Calculated properties

Pb$_5$MgTeSe$_3$S$_2$ (space group I4mm) was studied in r2SCAN meta-GGA (remark: doubtful: the cell and its end members may not have kept one structure), where its energy of mixing from Pb5MgSe3S3 and Pb5MgTe3Se3 in the P4/mmm structure equals 10.55 meV/atom.